First-principles data

GGA-PBEsol predicts that BeCdSe2 (space group Pmn2_1) has a volume of 22 Å³ per atom.
PBE0 predicts that In3GaP3Sb (space group R3m) (+1.5% uniaxial strain along [1-100]) has a theoretical minimum direct band gap of 1.267 eV, an E(ε) − E(0) of 1.786 meV atom⁻¹ and an axial stress under uniaxial loading (tensile positive) of 1.454 GPa.
r²SCAN gives Ga5P4Sb (space group R3m) (at 4.5 GPa) (remark: without LO-TO splitting) an ω_max(Γ) of 403 cm-1.
r²SCAN+D3(BJ) gives CNH6F (space group R3m) (remark: without LO-TO splitting) an ω_max(Γ) of 3136 cm-1.
SCAN predicts that HfTi3Zn4 (space group I4/mmm) has a density of states within about 0.2 eV of the Fermi energy of 0.891 states/eV per atom.
r²SCAN gives Ba6MgZnO8 (space group R32) a largest normal-mode wavenumber at the simulation cell's Brillouin-zone center of 649.0 cm-1 and a formation energy referenced to the R-3c phases of Ba3ZnO4 and Ba3MgO4 of -0.033 meV atom⁻¹.
r²SCAN predicts that Mo3Ag (space group P2/m) has a formation enthalpy of 0.4 eV per atom.
r²SCAN gives Tl2PdHgBr6 (space group C2/m) (cell parameters taken from Tl2PdHgCl6) a lowest optical-branch frequency at the BZ center (negative for an imaginary mode) of 30.91 cm-1, a relative permittivity εr (electronic contribution, averaged over directions) of 6.082 and a polarization-averaged long-wavelength refractive index of 2.466.